We ran r2SCAN-D4/SMD//B3LYP-D4 on the aqueous cleavage of the Al-N bond of [Al(OH)3-NH2]⁻ (a cluster model of AlN in an alkali) by water (hydrolysis pathway, in pure water, 3 extra water molecules treated explicitly) (remark: this method missed its lab check; the change with temperature is unreliable; the metal has fewer neighbors than in many solids, so may react far more easily than its film; the metal may hold too few waters; ωB97M-V's barriers on metals are below measured ones) and found that its log10 of the Eyring rate per bond in s⁻¹ (80 °C, in pure water) is 11.6 and its log10 of the Eyring rate per bond in s⁻¹ (160 °C, in pure water) is 12.1.

We ran PBE0-D3(BJ)/SMD//B3LYP-D4 on Si-Si bond breaking by HO2⁻ in water via the O-O-preserving pathway for silicon modeled as a SiH2(SiH3)-SiH3 cluster (associative attack at 1 molar etchant, with 3 more water molecules included explicitly) (remark: this method missed its lab check; the change with temperature is unreliable; rough, as its top isn't a saddle) and found that its log10 of the Eyring rate per bond in s⁻¹ (80 °C, 1 mol/L of etchant) is 0.6.

We ran ωB97M-V/C-PCM//B3LYP-D4 on H3O⁺-mediated In–P bond hydrolysis in InCl2(H2O)–PH2 (InP cluster model) in aqueous solution (3 additional explicit water molecules, 1 M etchant, hydrolysis) (remark: this method missed its lab check; the change with temperature is unreliable; the metal has fewer neighbors than in many solids, so may react far more easily than its film; the metal may hold too few waters; ωB97M-V's barriers on metals are below measured ones) and found that its log10 of the Eyring rate per bond in s⁻¹ (80 °C, 1 mol/L of etchant) is -0.4 and its log10 of the Eyring rate per bond in s⁻¹ (160 °C, 1 mol/L of etchant) is 0.0.

We ran ωB97M-V/C-PCM//B3LYP-D4 on the aqueous cleavage of the Si-N bond of Si(OH)3-NHSiH3 (a cluster model of silicon nitride) by water (helped by acetic acid) (associative attack at 1 molar etchant, with 3 more water molecules included explicitly) (remark: this method missed its lab check; the change with temperature is unreliable; ωB97M-V's Si-N barriers are far below those from measured etch rates) and found that its log10 of the Eyring rate per bond in s⁻¹ (80 °C, 1 mol/L of etchant) is 3.6.

We ran DLPNO-CCSD(T)/CBS//B3LYP-D4 plus ωB97M-V/SMD solvation on H3PO4-assisted hydrolysis of the Si–N bond in the silicon nitride cluster model Si(NH2)3-NH2 in aqueous solution (associative attack at 1 molar etchant, with 3 more water molecules included explicitly) (remark: this method missed its lab check; the change with temperature is unreliable; ωB97M-V's Si-N barriers are far below those from measured etch rates) and found that its log10 of the Eyring rate per bond in s⁻¹ (80 °C, 1 mol/L of etchant) is 6.0 and its log10 of the Eyring rate per bond in s⁻¹ (160 °C, 1 mol/L of etchant) is 6.3.

We ran r2SCAN-D4/SMD//B3LYP-D4 on the cleavage of the Si–O bond by aqueous H2F3⁻ in the Si(OH)2F-OSi(OH)3 cluster model of SiO2 (associative attack at 1 molar etchant, with 3 more water molecules included explicitly) (remark: this method missed its lab check; the change with temperature is unreliable) and found that its log10 of the Eyring rate per bond in s⁻¹ (80 °C, 1 mol/L of etchant) is 8.5.

We ran ωB97M-V/C-PCM//B3LYP-D4 on the aqueous reaction Si(NH2)3-NHSi(NH2)3 + HF + H3O⁺ (Si–N cleavage, silicon nitride cluster model) (reactants plus 3 explicit H2O, preformed etchant complex conc. 1 M, associative mechanism) (remark: this method missed its lab check; the change with temperature is unreliable; probably overstates the barrier, as another protonated group would leave first; ωB97M-V's Si-N barriers are far below those from measured etch rates) and found that its log10 of the Eyring rate per bond in s⁻¹ (80 °C, 1 mol/L of preassociated etchant) is 3.8.

We ran r2SCAN-D4/SMD//B3LYP-D4 on the aqueous cleavage of the Si-Si bond of Si(OSiH3)3-SiH3 (a cluster model of silicon under its native oxide) by OH⁻ (3 further explicit waters, etchant at 1 mol/L, associative path) (remark: this method missed its lab check; the change with temperature is unreliable) and found that its log10 of the Eyring rate per bond in s⁻¹ (80 °C, 1 mol/L of etchant) is 5.6.